Simulation summary

Compound; System; Theory; Remark; Adsorbate-modified work function [eV]
bare C54-TiSi2(001); intact adsorbed Hf(NEtMe)4, coverage 0.64 per nm²; r2SCAN on r2SCAN+rVV10 geometries; "the thin slab distorts; the surface is metastable, as it has a lower form"; 3.01
clean TiN(100) surface; intact adsorbed Si(OEt)4, surface coverage 0.86 nm⁻²; r2SCAN on r2SCAN+rVV10 geometries; -; 2.19
(110) surface of tungsten with a 2×1 superstructure of oxygen in threefold hollows at half-monolayer coverage; reacted Mo(CO)6 (split into C5MoO5 (on O) and CO (on W)), surface coverage 0.88 nm⁻²; r2SCAN on r2SCAN+rVV10 geometries; other products may be lower; 5.32
Ru(0001) surface with a 1/4 ML p(2×2) oxygen adlayer in hcp hollow sites; intact adsorbed SiF2, surface coverage 0.99 nm⁻²; r2SCAN on r2SCAN+rVV10 geometries; a bond of the surface opens; 5.80
clean Co(0001) surface; adsorbed atomic N, surface coverage 1.19 nm⁻²; r2SCAN on r2SCAN+rVV10 geometries; -; 5.09
clean Rh(111) surface; adsorbed product of the step SiH2Cl* → SiH2* + Cl* (earlier: SiH2Cl2 dissociates at its bond to Cl), surface coverage 1.01 nm⁻²; r2SCAN on r2SCAN+rVV10 geometries; the product may have lower forms; 4.99
clean Pd(111) surface; reacted MgCp2 (split into C5H5Mg (on Pd) and C5H5 (on Pd)), surface coverage 0.95 nm⁻²; r2SCAN on r2SCAN+rVV10 geometries; other products may be lower; 4.65
clean Nb(110) surface; adsorbed product of the step MoCl5 → MoCl4* + Cl*, surface coverage 0.81 nm⁻²; r2SCAN on r2SCAN+rVV10 geometries; the product may have lower forms; 3.95
bare Pt(111); adsorbed product of the step Ti(NMe2)4 → Ti(NMe2)3* + NMe2*, coverage 0.94 per nm²; r2SCAN on r2SCAN+rVV10 geometries; "the program warned about the relaxation's electronic state; the product may have lower forms"; 3.41
bare (010) surface of NiSi (space group Pnma, b < a and b < c); intact adsorbed SiMe3(OH), surface coverage 0.89 nm⁻²; r2SCAN on r2SCAN+rVV10 geometries; "the thin slab distorts; the surface is metastable, as it has a lower form"; 3.65